r2SCAN+rVV10 run on freestanding (-111)-oriented monoclinic HfO2 (P21/c) thin film with a thickness of 6 cation layers, bare, doped with 2 Sm for Hf and 1 O vacancy per 44 Å² cell, dopants in the second cation layer (remark: not checked against measurements) finished: solution energy (taking up bixbyite Sm2O3 and giving off monoclinic HfO2) = 0.527 eV per Sm, change on doping in the vacuum-level step (face near the dopants minus far face) = 0.03 eV
ωB97M-V//ωB97X-D3(BJ) run on oxygen-transfer redox reaction Ni(CO)3(g) + N2O(g) → NiO(CO)3(g) + N2(g) (remark: this method missed its lab check on transition metals' reaction enthalpies; a species has a lower, rearranged form) finished: reaction enthalpy at 298 K = -21.2 kJ/mol, Gibbs energy of reaction at 100 °C and 1 bar = -30.8 kJ/mol, Gibbs energy of reaction at 200 °C and 1 bar = -33.3 kJ/mol, Gibbs energy of reaction at 300 °C and 1 bar = -35.8 kJ/mol, Gibbs energy of reaction at 400 °C and 1 bar = -38.5 kJ/mol
rev-vdW-DF2 run on Ir(C2H4) on the (111) surface of iridium precovered with 3.9 CO species per nm², 1.03 nm² cell finished: net Bader charge on the adsorbate = 0.14 e, work function change on adsorption = -0.58 eV, highest harmonic wavenumber of the adsorbate = 3105 cm-1
HSE06 on r2SCAN geometries run on amorphous multicomponent oxide with In, Ga and Zn cations in a mole ratio of 3:1:2, O atom (bonded to 3 In and 1 Ga; 3.30 Å from the defect) at an O vacancy holding one H (charge +1; as H on metal; the missing O was bonded to 1 In, 1 Ga and 2 Zn; nearest metals Zn at 2.0 Å, Zn at 2.0 Å, In at 2.5 Å, Ga at 2.9 Å and Ga at 3.2 Å) (remark: such values missed their lab check; a learned potential made the glass) finished: quadrupole coupling C_Q of ¹⁷O = 3.41 MHz
r²SCAN run on InGaZnO4 in the amorphous phase, In atom (bonded to 6 O; 2.74 Å from the defect) at interstitial H (charge -1; as H on metal; nearest metals Zn at 1.8 Å, Ga at 1.8 Å, In at 2.1 Å, In at 2.7 Å and Zn at 3.1 Å) (remark: such values missed their lab check, which had only other elements; a learned potential made the glass; usually not the lowest form at this charge; the sign means little, as η is near 1) finished: quadrupole coupling C_Q of ¹¹⁵In = -67 MHz, field-gradient asymmetry η = 0.94
HISS run on beta-silicon nitride, As-on-N substitution (As_N), on the N site with 3 Si neighbours at a mean 1.74 Å, net spin 1 μB at charge -3 and 0 μB at charge -4 (remark: it has rearranged away from the named sites; one charge is never the lowest (negative U); an unsure charge correction; such values missed their lab check) finished: emission width at 0 K (hole capture at charge -4) = 0.48 eV
r2SCAN on HSE06 geometries run on sapphire (aluminum oxide), N-on-O substitution adjacent to a C-on-O substitution (N_O–C_O), charge +2, spin 1/2, about C1 symmetry, nucleus: Al with 5 O at 1.84 to 1.99 Å and 1 C at 2.15 Å, 2.15 Å from the atom with the most spin (remark: the isotropic part lacks core polarization) finished: isotropic ²⁷Al hyperfine coupling a = 28.7 MHz, axial ²⁷Al hyperfine coupling b (A∥ = a + 2b) = 6.16 MHz
B2GP-PLYP-D3(BJ)//ωB97X-D3(BJ) run on the gas-phase dissociative ionization e⁻ + InMe2(NCO) → InMe(NCO) + CH3⁺ + 2 e⁻ (remark: not checked against measurements) finished: thermochemical threshold energy at 0 K = 12.38 eV
r²SCAN run on coincidence interface of Rh(111) with N-terminated WC-type TaN(0001), matched at 16:13 surface cells, rotated by 13.9°, TaN strained by 1.5% and 1.5% (remark: an idealized interface) finished: lowest formation energy of an interfacial Rh vacancy (against bulk Rh) = 0.28 eV, lowest formation energy of an interfacial Rh interstitial (against bulk Rh) = 4.66 eV
PBE0-D3(BJ) run on gaseous HfCl3(NCO) finished: dipole moment = 0.25 D, HOMO energy = -9.38 eV, calculated HOMO-LUMO gap = 7.26 eV, zero-point energy = 44.4 kJ/mol, standard entropy at 298 K = 414 J/(mol K), harmonic wavenumber of the strongest infrared band = 2357 cm-1
RPBE//r2SCAN+rVV10 run on Pd(110) surface carrying 18.7 adsorbed chlorine atoms per nm², with no termination before adsorption, removal of one surface atom as Pd(g), 0.86 nm² cell (remark: not checked against measurements; a rebuilt layer, which a real surface needn't reach; an upper bound; its electronic state is in doubt; r2SCAN+rVV10's magnetism here may be an artefact) finished: removal energy (at the easiest site found, with any ligands taken from the surface) = 2.87 eV
r2SCAN ΔSCF on r2SCAN+rVV10 geometries run on fluorinated monoclinic HfO2(-111) surface (18.3 F/nm²), surface Hf atom (bonded to 4 O and 4 F; 2.4 Å below the adsorbate-free surface's top heavy atom) beside reacted AlMe3 (split into CH3Al (on F) and C2H6 (with no bond to the surface)), coverage 0.76 per nm² (remark: its lab check passed, but had no case like this; the surface is metastable, as it has a lower form; other products may be lower; less sure for a transition metal in a compound) finished: initial-state part of the Hf 4f7/2 shift (relative to the substrate's own line) = -0.15 eV
harmonic transition-state theory on rev-vdW-DF2 run on the reaction CoCp2* → Co(cyclo[CCHCHCHCH])(Cp)* + H* on Al/Co-terminated CoAl(110) (remark: this method missed its lab check on barriers; the program warned about an electronic state) finished: log10 of the forward rate constant in s⁻¹ (200 °C) = 12.8, log10 of the forward rate constant in s⁻¹ (300 °C) = 13.0, log10 of the forward rate constant in s⁻¹ (400 °C) = 13.0
PBEsol on r2SCAN geometries run on dititanium nitride (space group P4_2/mnm, #136), Mn diffusion by exchange with a vacancy, on Ti's site, paired with a vacancy of Ti (remark: not checked against measurements; activation energies built on it missed their lab check) finished: migration barrier (within the (001) plane) = 2.27 eV, upper bound on the migration barrier (in all three dimensions) = 2.39 eV, top of the highest hop in which the guest moves (above the lowest guest-vacancy pair) = 2.17 eV
r2SCAN+rVV10 run on clean (110) surface of molybdenum, reaction [C4H10N]* + MoCl5 → Cl* + [C4H10N]MoCl4 at a full inhibitor layer of butylamine (bound by BuNH2 → C4H10N* + ½ H2; 5.9 per nm²), 1.54 nm² cell (remark: not checked against measurements; the top may be a constrained point on the way into the layer) finished: transition-state energy (relative to the separated reactants) = 0.16 eV
HSE06//r2SCAN+rVV10 run on F-covered Si(100) at 8.5 F atoms/nm², starting from the clean p(2×2) buckled-dimer surface, removal of one surface atom as SiF2(g), 1.18 nm² cell (remark: not checked against measurements; a rebuilt layer, which a real surface needn't reach; an upper bound) finished: removal energy (at the easiest site found, with any ligands taken from the surface) = 2.91 eV